Simulation summary

| Crystal | Case | Theory | Remark | Mean cation Bader charge q_Bader in cation plane 1 [e] | Mean cation Bader charge q_Bader in cation plane 2 [e] | Mean cation Bader charge q_Bader in cation plane 3 [e] | Mean cation Bader charge q_Bader in cation plane 4 [e] | Mean cation Bader charge q_Bader in cation plane 5 [e] | Mean cation Bader charge q_Bader in cation plane 6 [e] |
|---|---|---|---|---|---|---|---|---|---|
| shorted parallel-plate capacitor made of (0001)-oriented WZ GaN and (111)-oriented, vanadium-terminated VN electrodes | 8 cation planes thick, rock-salt VN strained to fit the film, single domain, planes counted from the interface that the polarization points away from | r2SCAN+rVV10 | not checked against measurements; an interface reacted | 1.15 | 1.60 | 1.62 | 1.62 | 1.62 | 1.62 |
| shorted parallel-plate capacitor made of (0001)-oriented WZ Zn0.67Mg0.33O and (001)-oriented, aluminum-terminated CoAl electrodes | 8 cation planes thick, ordered alloy with zigzag chains of the rarer cation, CsCl-type CoAl strained to fit the film, single domain, planes counted from the interface that the polarization points away from | r2SCAN+rVV10 | not checked against measurements; an interface reacted | 1.29 | 1.40 | 1.40 | 1.40 | 1.40 | 1.40 |